Computed values

Calculations on the reaction O-H* + MoO2Cl2 → O-MoO2Cl* + HCl at a full inhibitor layer of acetic acid (bound by AcOH + OH* → C2H3O2* + H2O; 0.7 per nm²) on methylated amorphous SiO2 (a model of SiOCH), with 2.8 Si-CH3 and 1.4 OH per nm² (1.45 nm² cell, gas at 10 Pa) with transition-state theory on r2SCAN+rVV10 (remark: not checked against measurements; one patch of a glass that a learned potential made; the slab may have a lower form; with estimated vibrations) yield a log10 of the site-normalized net reaction rate in s⁻¹ at 250 °C, with competing channels neglected of -6.1, a log10 of the site-normalized net reaction rate in s⁻¹ at 400 °C, with competing channels neglected of -4.8 and a log10 of the site-normalized net reaction rate in s⁻¹ at 550 °C, with competing channels neglected of -3.9.